regular Si-Si bond with added NH near the interface of SiO2 on relaxed Si0.25Ge0.75(001), located in Si₀.₂₅Ge₀.₇₅, interface 2 at a distance of 0.7 Å by hybrid DFT (HSE06) (remark: one site in one model; shallow levels aren't counted; a lower structure may be missing) -> charge state stable throughout the band gap of Si₀.₂₅Ge₀.₇₅ 0.00 e